GGA-PBEsol run on Hf3SnO8 [I212121] finished: E − E(C222 ordering) = -1.181 meV/atom